{"formula": "hexagonal BaAgP(0001) grown on hexagonal MoSe2(0001)", "xc": "r2SCAN+rVV10 with HSE06 band edges", "hole barrier from BaAgP into MoSe2 [eV]": 1.02, "electron barrier from MoSe2 into BaAgP [eV]": 0.358}
{"formula": "monoclinic Zn2V2O7(021) grown on cubic CdSe(110)", "xc": "r2SCAN+rVV10 with HSE06 band edges", "hole barrier from Zn2V2O7 into CdSe [eV]": -1.97, "electron barrier from CdSe into Zn2V2O7 [eV]": 0.0936}